Calculated properties

With r2SCAN meta-GGA, we obtain for a Zn atom (neighbours O at 1.87, 1.91, 2.07, 2.15 and 2.46 Å; nearest metal Ga at 2.72 Å; 2.26 Å from the defect) at interstitial H (charge +1; as a hydroxyl; nearest metals Zn at 2.3 Å, Zn at 2.3 Å, Zn at 2.5 Å, Zn at 2.6 Å and Zn at 2.6 Å) in amorphous Ga-Zn mixed oxide with a molar Ga-to-Zn ratio of 1:5 (remark: not checked against measurements; a learned potential made the glass; without the cell's charged background, about 0.2 eV higher per unit of positive charge; with the core hole its sign may differ) an initial-state chemical shift of the Zn 1s binding energy from its mean in the defect-free film of 0.05 eV and an initial-state zinc 1s core-electron binding energy minus that of the same atom without the defect of 0.44 eV.
Calculations on the gas-phase reaction Ta(OH)2I3 + H2O → Ta(OH)3I2 + HI with r2SCAN-D4//ωB97X-D3(BJ) (remark: the same calculation in ωB97M-V missed its lab check on activation energies) yield a ΔHTS (298 K, singlet, step 1 of 2, vs. separated reactants) of -17.8 kJ/mol.
Calculations on As(Si)–Cl(C) in 4H-carborundum (4H polytype, charge +1, spin 1/2, on the hexagonal site of C and the hexagonal site of Si, about Cs symmetry, nucleus: Cl with 3 Si at 2.20 to 2.45 Å, part of the defect, 2.45 Å from the atom with the most spin) with PBEsol on HSE06 geometries yield a quadrupolar coupling constant CQ of chlorine-35 of 22.0 MHz and a N↑ − N↓ in the atom's Voronoi cell of 0.023 electrons.
With DLPNO-CCSD(T)/CBS//B3LYP-D4 plus ωB97M-V/SMD solvation, we obtain for the Ge-O bond-breaking step in wet etching of SiGe (modeled by the GeH2(SiH3)-OH cluster) by liquid water (3 additional explicit water molecules, pure water, associative mechanism) (remark: this method missed its lab check; in ωB97M-V/SMD it lies below a neighboring minimum, so is no barrier from that side) a Gibbs free energy of the first transition state (Ge-O bond formation and 2 H transfers) relative to the separated reactants at 25 °C of 117.8 kJ/mol and a G_rel of the second TS (Ge–O bond rupture with 2 H transfers, 25 °C, isolated reactants = 0) of 117.3 kJ/mol.
With r2SCAN meta-GGA, we obtain for polar orthorhombic (Pca21) ZrO2 with Ga on 6.25% of the cation sites and compensating vacancies on 1.56% of the O sites ((001) film at +2% biaxial strain, one quasi-random Zr30Ga2O63 cell, lowest unconstrained path found for polarization reversal in 32 formula units) (remark: not checked against measurements) a ferroelectric switching energy barrier of 50.3 meV per formula unit.
Calculations on an O atom (bonded to 3 Ga; 2.34 Å from the defect) at interstitial H (charge -1; as H on metal; nearest metals Ga at 1.6 Å, Zn at 2.4 Å, Ga at 2.8 Å, Zn at 2.9 Å and Ga at 3.0 Å) in amorphous In-Ga-Zn-O (In:Ga:Zn = 1:4:1) with HSE06 on r2SCAN geometries (remark: such values missed their lab check; a learned potential made the glass; usually not the lowest form at this charge) yield an electric quadrupole coupling constant C_Q of the O-17 nucleus of 5.80 MHz.
Calculations on the aqueous cleavage of the Ge-O bond of GeH2(GeH3)-OH (a cluster model of germanium) by acid hydrolysis with H3O⁺ (1 M etchant, 3 more waters treated explicitly, associative channel) with LC-ωPBE-D3(BJ)/SMD//B3LYP-D4 (remark: this method missed its lab check; no saddle was found, so a constrained structure stands in for it) yield a Gibbs free energy of the first transition state (Ge-O bond formation) relative to the separated reactants at 25 °C of 29.6 kJ/mol and a relative free energy of TS2 at 25 °C (Ge-O cleavage, separated reactants taken as zero) of 26.9 kJ/mol.
Calculations on a Si atom (bonded to 4 O at 1.57 to 1.70 Å; 3.5 Å from the defect's centre; 0.9 Å into the amorphous Hf0.5Zr0.5O2 from the SiO2/Hf0.5Zr0.5O2 interface nearest the channel's lower face) at an O vacancy (charge +2; 2.3 Å into the amorphous SiO2 from the SiO2/Hf0.5Zr0.5O2 interface nearest the channel's lower face) in a stack of Hf0.5Zr0.5O2 on Si(001) with an interfacial SiO2 layer with PBEsol ΔSCF on HSE06 geometries (remark: atoms' shifts narrowly missed their lab check; one small model of the interface; includes a wider rearrangement of the stack; atoms move off their sites; a final state kept from drawing electrons into an empty level; the frozen core made Si's shifts 12% too large in test molecules) yield a change in the same atom's Si 2p binding energy on introducing the defect of -0.29 eV, a Si 2p binding-energy shift excluding final-state screening, vs. the same atom with no defect of -0.20 eV and a final-state contribution to the Si 2p core-level shift relative to the same atom without the defect of -0.09 eV.
Calculations on the second intermediate in the aqueous cleavage of the Si-N bond of SiCl(OH)2-NHSiH3 (a cluster model of nitride with leftover Cl) by F⁻ with NH4⁺ (3 further explicit waters, etchant at 1 mol/L, its parts already together, associative path; at this point: adduct) with B3LYP-D4/C-PCM yield an interatomic distance r(Si-N) for the bond to the departing group of 1.946 angstrom, a silicon–fluorine distance in the new bond of 1.636 angstrom and a ∠(new ligand–central atom–leaving group) of 88 degrees.
With LAK on r2SCAN geometries, we obtain for a Ga atom (bonded to 4 O; 3.16 Å from the defect) at interstitial H (charge -1; as H on metal; nearest metals Zn at 1.7 Å, Ga at 1.7 Å, Ga at 3.2 Å, Ga at 3.3 Å and Ga at 3.4 Å) in amorphous Ga-Zn mixed oxide with a molar Ga-to-Zn ratio of 2:1 (remark: such values missed their lab check; a learned potential made the glass; usually not the lowest form at this charge; includes a lasting rearrangement of the glass) a ⁷¹Ga quadrupole coupling constant (C_Q) of -11.3 MHz.
With PBEsol ΔSCF on r2SCAN+rVV10 geometries, we obtain for a C atom (bonded to O and Co) of intact adsorbed Co(CO)3(NO) on clean Ru(0001) surface (areal coverage of 0.99 per square nanometer) (remark: its lab check passed, but had no case like this; partly dissociated, with a bond stretched by over 18%) a BE(C 1s) relative to the Fermi edge with single-line experimental calibration of 285.86 eV.
Calculations on an ordered monolayer of the thiol C18H38S (R-SH → RS* + H*, R = octadecyl, H* on a surface anion) on adsorbate-free RuO2(110) (Γ = 5.1 molecules nm⁻², 2/cell) with r2SCAN+rVV10 on rev-vdW-DF2 geometries (remark: this kind of calculation missed its lab check; r2SCAN+rVV10's magnetism here may be an artefact; such changes were mostly too negative; without spin, though the layer may be magnetic) yield a work function shift ΔΦ on coating of -2.06 eV.
Calculations on the gas-phase protolysis Nb((CH3)3CN)(N(CH3)2)3 + (CH3)2NNH2 → Nb(CH3N(CH3)NH)((CH3)3CN)(N(CH3)2)2 + HN(CH3)2 with transition-state theory with Eckart tunneling on PW6B95-D3(BJ)//ωB97X-D3(BJ) (remark: the same calculation in ωB97M-V missed its lab check on rates) yield a decadic logarithm of the reaction rate constant in cm³ per molecule per second at 100 °C in the high-pressure limit of -20.2, a decadic logarithm of the reaction rate constant in cm³ per molecule per second at 200 °C in the high-pressure limit of -19.4, a decadic logarithm of the reaction rate constant in cm³ per molecule per second at 300 °C in the high-pressure limit of -18.9 and a decadic logarithm of the reaction rate constant in cm³ per molecule per second at 400 °C in the high-pressure limit of -18.5.
Calculations on the gas-phase ligand exchange MoHCp(CO)3 + SiH2Cl2 → MoCpCl(CO)3 + SiH3Cl with transition-state theory with Eckart tunneling on ωB97M-V//ωB97X-D3(BJ) (remark: not checked against measurements; part of the path wasn't followed, so the barrier may be higher) yield a decadic logarithm of the reaction rate constant in cm³ per molecule per second at 100 °C in the high-pressure limit of -36.7, a decadic logarithm of the reaction rate constant in cm³ per molecule per second at 200 °C in the high-pressure limit of -32.1, a decadic logarithm of the reaction rate constant in cm³ per molecule per second at 300 °C in the high-pressure limit of -29.1 and a decadic logarithm of the reaction rate constant in cm³ per molecule per second at 400 °C in the high-pressure limit of -27.0.
With ωB97M-V//ωB97X-D3(BJ), we obtain for gaseous AlMe2(NC4H8) (name: dimethyl(pyrrolidino)aluminium) (remark: the ion is at best metastable) an Al 3p contribution to the orbital occupied by the extra electron at the optimized anion geometry of 44 %, an Al 3s contribution to the orbital occupied by the extra electron at the optimized anion geometry of 14 %, a H 1s contribution to the orbital occupied by the extra electron at the optimized anion geometry of 8 %, a N 2p contribution to the orbital occupied by the extra electron at the optimized anion geometry of 4 %, a C 2s contribution to the orbital occupied by the extra electron at the optimized anion geometry of 4 % and a weight of the relaxed anion's excess-electron orbital outside the span of the occupied free-atom shells of 21 %.
Calculations on an In atom (bonded to 5 O at 2.09 to 2.20 Å) in amorphous In-Ga oxide (In:Ga = 1:1) (defect-free, quenched sample 6) with r2SCAN with semicore states (remark: such values missed their lab check, which had only other elements; a learned potential made the glass) yield a ¹¹⁵In NMR quadrupolar coupling parameter C_Q of 212 MHz.
Calculations on the reaction Ni(acac)* → Ni* + acac* on Ni/Si-terminated NiSi(111) (acac: acetylacetonate) with r2SCAN+rVV10//rev-vdW-DF2 (remark: the same calculation in rev-vdW-DF2 missed its lab check; no saddle was found on the path) yield an energy of the highest point on the proposed path relative to the adsorbed reactant of 0.16 eV.
Calculations on Ba(Hf)–Cu(i) in baddeleyite-type hafnium(IV) oxide (charge +1, spin 1, about C1 symmetry, nucleus: O with 1 Cu at 1.90 Å, 2 Hf at 2.02 to 2.14 Å and 1 Ba at 2.44 Å, 1.9 Å from the atom with the most spin) with HSE06 hybrid DFT yield a ¹⁷O hyperfine coupling (Axx + Ayy + Azz)/3 of -20.0 MHz, a uniaxial hyperfine constant b of the oxygen-17 nucleus (A∥ = a + 2b) of -7.57 MHz, an e²qQ/h for ¹⁷O of -4.39 MHz, a nuclear quadrupole coupling asymmetry η of 0.69, a N↑ − N↓ in the atom's Voronoi cell of 0.085 electrons and a s-projected spin magnetization within the atom's PAW sphere of 0.005 electrons.
With RPBE on rescaled PBEsol geometries, we obtain for a freestanding 2.11-nm-diameter nanowire oriented along the [100] direction of cubic CoAl (cobalt monoaluminide) (space group Pm-3m, no. 221) (88-atom Al44Co44 repeat unit) (remark: this method missed its lab check on elements' work functions) a work function Φ of 4.28 eV.
Calculations on the reaction O-H* + Co(iPr-amd)2 → O-Co(iPr-amd)* + HiPr-amd (first ligand exchange; iPr-amd = N,N'-diisopropylacetamidinato) on hydroxylated α-Al2O3(0001), with 15.3 bridging OH per nm² (1.37 nm² cell) with HSE06-D3(BJ)//r2SCAN+rVV10 (remark: not checked against measurements) yield a reaction energy ΔE, separated reactants → separated products of -0.24 eV, an E_rxn at the most stable site found (separated products vs. separated reactants) of -0.82 eV, a ΔE_rxn from the separated reactants to the adsorbed products, prior to desorption of -1.27 eV and a desorption energy of the gaseous product of 1.03 eV.
With RPBE on r2SCAN geometries, we obtain for one impact of a neutral 25 eV Ne atom on Br-Si(100)(2×1) with one Si-Br bond on each dimer atom (normal-incidence trajectory, lateral offset 0.93 Å from Br (2.1 Å above top) and 0.70 Å from Si (at top), T = 0 K, evaluated when the force on the projectile is greatest) (remark: not checked against measurements; one trajectory, not a mean) a potential energy relative to the slab at rest and the projectile at infinity of 12.76 eV.
Calculations on gaseous SbMe2(SMe) (name: (methanethiolato)dimethylantimony) with binary-encounter-Bethe (BEB) theory on G0W0 levels//ωB97X-D3(BJ) (remark: not checked against measurements) yield an electron-impact total ionization cross section (TICS) at 70 eV of 19.1 Å², an electron-impact total ionization cross section (TICS) at 100 eV of 17.9 Å², an electron-impact total ionization cross section (TICS) at 200 eV of 13.4 Å², an electron-impact total ionization cross section (TICS) at 500 eV of 7.55 Å² and an electron-impact total ionization cross section (TICS) at 1000 eV of 4.50 Å².
Calculations on RhAl (space group Pm-3m) (in tension along [100], other stresses relaxed) with r2SCAN meta-GGA yield a volumetric strain at a tensile strain of 15% of 4.6 %, a volumetric strain at a tensile strain of 17.5% of 5.5 %, a volumetric strain at a tensile strain of 20% of 6.4 %, a volumetric strain at a tensile strain of 22.5% of 7.4 % and a volumetric strain at a tensile strain of 25% of 8.2 %.
With HSE06 on r2SCAN geometries, we obtain for an O atom (neighbours In at 2.11 Å (which has 5 O), In at 2.15 Å (6 O), In at 2.23 Å (4 O), In at 2.38 Å (6 O); 1.89 Å from the defect) at an O vacancy (charge 0; the missing O was bonded to 3 In; nearest metals In at 2.1 Å, In at 2.2 Å, In at 2.8 Å, In at 3.6 Å and In at 3.6 Å) in amorphous In-Ga-Zn-O (In:Ga:Zn = 10:1:1) (remark: such values missed their lab check; a learned potential made the glass; it may ionize in a larger cell; includes a lasting rearrangement of the glass) an electric quadrupole coupling constant C_Q of the O-17 nucleus of 2.60 MHz and an asymmetry parameter of the nuclear quadrupole interaction of 0.79.